First-principles data

At the HSE06 on r2SCAN geometries level, an O atom (bonded to 2 In and 2 Zn; 2.67 Å from the defect) at an O vacancy holding one H (charge -1; as H on metal; the missing O was bonded to 2 In and 2 Zn; nearest metals In at 2.1 Å, Zn at 2.2 Å, Zn at 2.3 Å, In at 2.4 Å and In at 2.8 Å) in a-InGaZnO (In:Ga:Zn = 4:2:3) (remark: such values missed their lab check; a learned potential made the glass; it may ionize in a larger cell; metals trap two of the electrons, and in HSE06 such forms are almost never as stable as charge +1) shows a quadrupole coupling C_Q of ¹⁷O of 3.01 MHz.
At the ωB97M-V//PBE0-D3(BJ) level, the gas-phase reaction Te(OtBu)2 → Te(OH)(OtBu) + Me2C=CH2 (remark: not checked against measurements) shows an activation enthalpy at 298 K (one step) of 224.9 kJ/mol, a Gibbs energy of activation at 298 K and 1 bar (one step) of 219 kJ/mol, a Gibbs energy of activation at 500 K and 1 bar (one step) of 215 kJ/mol and a Gibbs energy of activation at 700 K and 1 bar (one step) of 212 kJ/mol.
At the optB88-vdW//r2SCAN+rVV10 level, the reaction O-H* + Ru(EtCp)2 → O-Ru(EtCp)* + EtCpH (Ru(EtCp)2 = bis(ethylcyclopentadienyl)ruthenium) on non-crystalline InGaZnO4 with 6.9 surface OH groups per square nanometer (1.16 nm² surface unit cell) (remark: r2SCAN+rVV10 missed its lab check on barriers; crowded by its periodic images; one patch of a glass that a learned potential made; the slab has a lower form) shows an activation barrier (from the adsorbed state) of 1.73 eV.
According to HSE06//r2SCAN+rVV10, the reaction H(surface) + 1/2 Br2(g) → Br(surface) + 1/2 H2(g) on (2×1) Si(100) with H on every dimer atom, one each, after 6.8 nm⁻² of the H is displaced by Br (surface unit cell of 1.18 nm²) (remark: r2SCAN+rVV10 missed its lab check on metals) has a mean reaction energy (from zero up to this coverage) of -1.17 eV.
At the r2SCAN+rVV10 level, germanium-doped wurtzite Zn0.67Mg0.33O (2.08% of the cation sites) with 2.08% compensating cation vacancies (zero pressure, one Zn30Mg16GeO48 SQS) (remark: this method missed its lab check) shows an optical permittivity perpendicular to c of 3.63 and an optical permittivity along c of 3.69.
At the PBEsol level, antipolar o-HfO2 (Pbca) with 12.5% Sm cation substitution compensated by 3.12% vacancies on the O sublattice (zero pressure, one Hf28Sm4O62 SQS) (remark: not checked against measurements) shows a shortest edge of the pseudocubic cell of 5.066 Å, a middle edge of the pseudocubic cell of 5.123 Å and a longest edge of the pseudocubic cell of 5.227 Å.
At the DD-RSH-CAM level, substitutional Ta on the Si site in orthorhombic disilicon dinitride oxide (Cmc21) (remark: this method missed its lab check on levels) shows an emission width at 300 K (hole capture at charge 0) of 0.78 eV.
According to rev-vdW-DF2//r2SCAN+rVV10, the reaction MeOH → OMe* + H* (dissociative adsorption) on bare siloxane-terminated α-quartz SiO2(0001) (1.44 nm² surface cell) (remark: not checked against measurements) has an adsorption energy before reaction (negative if bound) of -0.23 eV and a reaction energy (from the separated reactants to the product, at the best site found) of 1.73 eV.
According to r²SCAN, an O atom (bonded to 3 In; to 4 In without the defect; 3.38 Å from the defect) at an O vacancy holding one H (charge -1; as H on metal; the missing O was bonded to 2 In and 2 Ga; nearest metals In at 2.0 Å, In at 2.3 Å, Ga at 2.3 Å, Ga at 2.3 Å and In at 2.9 Å) in amorphous In-Ga-Zn oxide (In:Ga:Zn = 3:2:1) (remark: such values missed their lab check; a learned potential made the glass; it may ionize in a larger cell; metals trap two of the electrons, and in HSE06 such forms are almost never as stable as charge +1) has a quadrupole coupling C_Q of ¹⁷O of 4.08 MHz and a field-gradient asymmetry η of 0.34.
At the transition-state theory on ωB97M(2)//PBE0-D3(BJ) level, the gas-phase reaction InCl2(NiPr2) → InHCl2 + iPrN=CMe2 (remark: not checked against measurements) shows a log10 of the high-pressure rate constant in s⁻¹ (200 °C) of -2.8, a log10 of the high-pressure rate constant in s⁻¹ (300 °C) of 0.0 and a log10 of the high-pressure rate constant in s⁻¹ (400 °C) of 1.9.
At the CCSD(T)//PBE0-D3(BJ) level, the gas-phase reaction AlH(CH3)2 → Al(CH2)(CH3) + H2 (remark: the same calculation in ωB97M-V missed its lab check on main-group barriers) shows an activation enthalpy at 298 K (one step) of 286.7 kJ/mol.
According to r2SCAN-D4/SMD//B3LYP-D4, the aqueous cleavage of the Hf-N bond of Hf(NH2)3-NHHf(NH2)3 (a cluster model of a nitrogen-rich nitride of Hf) by H3PO4 (explicit solvation by 3 further H2O, 1 mol dm⁻³ etchant, mechanism in which the metal first coordinates the new ligand) (remark: this method missed its lab check; includes the metal's uptake of water; the metal may hold too few waters; forms with a further bridge, which can be much lower, were left out) has a Gibbs energy of the third intermediate relative to the separated reactants (with the bond whole and a new group other than water on the metal, 25 °C) of -602.9 kJ/mol, a Gibbs energy of the fourth transition state relative to the separated reactants (H transfer, 25 °C) of -578.3 kJ/mol, a Gibbs energy of the fourth intermediate relative to the separated reactants (with the bond whole and a new group other than water on the metal, 25 °C) of -580.9 kJ/mol, a Gibbs energy of the fifth transition state relative to the separated reactants (Hf-N breaks, 25 °C) of -528.1 kJ/mol and a Gibbs energy of the product complex relative to the separated reactants (25 °C) of -562.9 kJ/mol.
According to scalar-relativistic r2SCAN, an isolated pair of neutral Be and Rb atoms (lowest electronic state found, the interaction energy over the bare nuclei's repulsion) (remark: not checked against measurements) has a screening function (1.4 Å apart) of 0.00681, a screening function (1.5 Å apart) of 0.00538, a screening function (1.6 Å apart) of 0.00437, a screening function (1.8 Å apart) of 0.00317, a screening function (2 Å apart) of 0.00225 and a screening function (2.2 Å apart) of 0.00147.
At the HSE06+rVV10 on r2SCAN+rVV10 geometries level, one Mo atom on free-standing graphene with a divacancy whose 4 rim atoms are replaced by O (remark: the same calculation in r2SCAN+rVV10 missed its lab check; a lower state that displaces an atom of the sheet isn't counted) shows a binding energy (at its deepest site, against the free atom, positive if bound) of 1.47 eV and an energy relative to an adatom on the pristine sheet (at its deepest site) of -1.20 eV.
At the rev-vdW-DF2 on r2SCAN+rVV10 geometries level, one NH3 molecule on free-standing graphene with a ten-atom hole (two fused rings) whose 8 rim atoms each carry one H (remark: r2SCAN+rVV10 missed its lab check on the few such cases measured) shows an adsorption energy (in its physisorption well, negative if bound) of -0.310 eV.
According to r²SCAN, the fcc Cu Σ9 (114)[1-10] symmetrical tilt grain boundary containing S (solute coverage 0.92 atoms/nm²) (remark: this method missed its lab check; a lower structure may exist) has a segregation energy from its most stable site in bulk Cu (negative if bound) (most stable site) of -0.51 eV.
According to r²SCAN, a Si vacancy near the interface of HfO2/SiO2 on Si0.75Ge0.25(001) strained to Si (7.3 Å into the Si0.75Ge0.25 from interface 1, the upper (001) face of Si0.75Ge0.25 against SiO2, at a site bonded to 2 Ge + 2 Si, Fermi level at the VBM of Si0.75Ge0.25, against Si) (remark: one site in one model; not checked against measurements) has a formation energy (charge +2) of 3.93 eV.
According to HSE06, interstitial hydrogen near the interface of SiO2 with Si0.5Ge0.5(001) pseudomorphically strained to Si (d = 5.6 Å from interface 1 into a-SiO2, bonding: 1 O (q = +1), 1 Si (q = -1)) (remark: one site in one model; one charge is only metastable; this method missed its lab check; includes rebonding) has a mass-weighted displacement ΔQ between the charge states (+1/0) of 4.8 amu^½ Å.
At the binary-encounter-Bethe (BEB) theory on Hartree-Fock orbitals with an ωB97M-V threshold level, gaseous ZnEt(OiPr) (name: ethyl(isopropoxo)zinc) (remark: not checked against measurements) shows an electron-impact ionization rate coefficient (Maxwellian electrons, kT = 2 eV) of 3.5e-16 m³/s, an electron-impact ionization rate coefficient (Maxwellian electrons, kT = 3 eV) of 2.9e-15 m³/s, an electron-impact ionization rate coefficient (Maxwellian electrons, kT = 5 eV) of 2e-14 m³/s and an electron-impact ionization rate coefficient (Maxwellian electrons, kT = 10 eV) of 1.1e-13 m³/s.
According to rev-vdW-DF2, decomposition of adsorbed Ru(C2H5)(CO)2 to adsorbed Ru(C2H5)(CO) and adsorbed CO on the Ru(10-11) surface (remark: this method missed its lab check) has an activation barrier from the adsorbed reactant of 0.09 eV.
At the PBEsol on r2SCAN geometries level, a-SiOₓ, x = 1.5, with a single Mo interstitial (in charge state +1, mean value across supercells) (remark: not checked against measurements; the glass is a bond-switching model; an electronic state is unsure; a saddle is unconfirmed) shows a barrier to migrate 10 Å from its lowest site of 2.20 eV.
According to scalar-relativistic ωB97M-V, an isolated pair of neutral K and Tl atoms (lowest electronic state found, head-on collision, by centre-of-mass energy) (remark: not checked against measurements; lacks spin-orbit coupling, which matters here) has a distance of closest approach (at 1 eV) of 2.441 Å, a distance of closest approach (at 3 eV) of 2.154 Å, a distance of closest approach (at 10 eV) of 1.803 Å, a distance of closest approach (at 30 eV) of 1.480 Å and a distance of closest approach (at 100 eV) of 1.148 Å.
At the HSE06 level, an Al atom (bonded to 5 O at 1.80 to 2.03 Å; 1.0 Å into the amorphous Al2O3 from the interface) in a stack of amorphous Al2O3 on ZnO(11-20) (remark: one small model of the interface) shows an intrinsic-atomic-orbital (IAO) charge of Al (ground state) of 1.22 e.
At the PBEsol ΔSCF on r2SCAN+rVV10 geometries level, a surface Hf atom (bonded to 6 O, and to N of the adsorbate; 3.3 Å below the adsorbate-free surface's top heavy atom) beside intact adsorbed N2O on non-crystalline HfO2 carrying 6.7 OH per nm² of surface (adsorbed at a surface density of 0.84 × 10¹⁴ per cm²) (remark: its lab check passed, but had no case like this; one small patch, and a learned potential made the glass; its calibration, in a metal, may not carry over; less sure for a transition metal in a compound) shows a core-level Hf 4f7/2 binding energy (from the vacuum level of the adsorbate-free surface, calibrated to one measured line) of 20.50 eV.
At the RPBE level, a regular Hf-O bond near the interface of amorphous HfO2 on amorphous In2O3 (2.0 Å into the amorphous HfO2 from interface 1, total charge 0, reaction: among the atoms of Hf-O + HF, a step that breaks O-H and forms O-H) (remark: one path at one site in one model; a more direct path may be much lower; not checked against measurements) shows an energy of the transition state relative to the neutral site alone and HF in the gas of 0.76 eV.
According to r2SCAN-D4//ωB97X-D3(BJ), the gas-phase dissociative ionization e⁻ + InCl2(OH2) → InCl2 + H2O⁺ + 2 e⁻ (remark: not checked against measurements) has a thermochemical threshold energy at 0 K of 13.01 eV.
At the ωB97M-V//r2SCAN+rVV10 level, NH3(ads) on a-Al2O3, OH site density 7.2 /nm² (non-dissociative adsorption, θ = 0.90 nm⁻²) (remark: not checked against measurements; one small patch, and a learned potential made the glass; the surface is metastable, as it has a lower form) shows an adsorption energy (negative if bound) of -1.22 eV.
According to ωB97M-V//ωB97X-D3(BJ), the gas-phase ion-pair formation e⁻ + ScCl3(SMe2) → ScCl3⁻ + Me2S⁺ + e⁻ (remark: not checked against measurements) has a thermochemical threshold energy at 0 K of 7.97 eV.
At the ωB97M-V//ωB97X-D3(BJ) level, the dissociation of an isolated SnFBr2 molecule into SnBr2 and F⁻ upon capture of a free electron (remark: not checked against measurements) shows a thermochemical threshold energy at 0 K of -0.34 eV.
At the RPBE level, interfacial Al in the Cu(111)/Ti-TiN(111) coincidence interface (Ti-terminated TiN) (area per solute 0.66 nm², supercell with 4:3 surface cells, rotation angle 30°, in-plane strains in TiN of -2.4% and -2.4%) (remark: not checked against measurements; an idealized interface, with no sites tried inside the TiN) shows a segregation energy from a substitutional site in bulk Cu (negative if bound) (most stable site) of -0.15 eV.
At the PBEsol level, O diffusion along the Σ3 (112)[1-10] symmetric tilt grain boundary in fcc Rh (remark: the same calculation in r2SCAN missed its lab check) shows a migration barrier of the interstitial O (along [1-10]) of 0.45 eV and a migration barrier of the interstitial O (along [11-1]) of 1.58 eV.
According to r²SCAN, N on O's site in amorphous In-Zn oxide (In:Zn = 1:1) (at an O site originally bonded to In at 2.10 Å, In at 2.14 Å, In at 2.17 Å, In at 2.18 Å) (remark: a learned potential made the glass; not checked against measurements, and a related check on crystals missed; a single hole may be bound too weakly; one site in one model) has an effective correlation energy U of -0.70 eV.